gaseous BCl3(NH3), name: amminetrichloroboron
functional: B2GP-PLYP-D3(BJ)//ωB97X-D3(BJ)
remark: not checked against measurements; the ion is at best metastable; a dipole-bound anion wouldn't show in this basis
adiabatic electron affinity (the anion is in loosely held pieces): -0.25 eV

gaseous SeOF4, name: tetrafluorooxoselenium
functional: CCSD(T)//ωB97X-D3(BJ)
adiabatic electron affinity: 3.46 eV

gaseous SeS, name: selenium monosulfide
functional: PBE0-D3(BJ)//ωB97X-D3(BJ)
remark: this method's mean absolute error is over its lab check's limit
adiabatic electron affinity: 1.77 eV

gaseous CoCp(NH3), name: ammine(cyclopentadienyl)cobalt
functional: PBE0-D3(BJ)//ωB97X-D3(BJ)
remark: not checked against measurements; a structure keeps a stray imaginary mode; the ion is at best metastable; a dipole-bound anion wouldn't show in this basis
adiabatic electron affinity (the anion is in loosely held pieces): -0.41 eV

gaseous MoMe(CO)2, name: dicarbonyl(methyl)molybdenum
functional: CCSD(T)//ωB97X-D3(BJ)
remark: not checked against measurements; a ground state's spin is unsure
adiabatic electron affinity: 1.71 eV
anion vertical detachment energy: 2.60 eV

gaseous O2CH, name: the neutral radical of the formato ligand
functional: CCSD(T)//ωB97X-D3(BJ)
adiabatic electron affinity: 3.57 eV

gaseous Ni(C2H4), name: (ethylene)nickel
functional: CCSD(T)//ωB97X-D3(BJ)
remark: not checked against measurements; more diffuse functions might bind the anion more
adiabatic electron affinity: 0.31 eV
anion vertical detachment energy: 0.29 eV

gaseous SiEtF, name: ethylfluorosilicon
functional: PBE0-D3(BJ)//ωB97X-D3(BJ)
remark: this method's mean absolute error is over its lab check's limit
adiabatic electron affinity: 0.58 eV

gaseous Ti(NH2)2(NMe2), name: diamido(dimethylamido)titanium
functional: ωB97M-V//ωB97X-D3(BJ)
remark: not checked against measurements; a ground state's spin is unsure; spin-contaminated; the ion is at best metastable
adiabatic electron affinity: -0.08 eV
anion vertical detachment energy: 0.25 eV

gaseous IrCp(cod), name: (1,5-cyclooctadiene)(cyclopentadienyl)iridium
functional: ωB97M-V//ωB97X-D3(BJ)
remark: not checked against measurements; the ion is at best metastable
adiabatic electron affinity: -0.75 eV
anion vertical detachment energy: 0.37 eV

gaseous SiMe2F, name: fluorodimethylsilicon
functional: r²SCAN-D4//ωB97X-D3(BJ)
remark: this method's mean absolute error is over its lab check's limit
adiabatic electron affinity: 0.95 eV

gaseous ZnMe(OSiMe3), name: methyl(trimethylsiloxo)zinc
functional: r²SCAN-D4//ωB97X-D3(BJ)
remark: not checked against measurements; the ion is at best metastable
adiabatic electron affinity: 0.02 eV
anion vertical detachment energy: 1.23 eV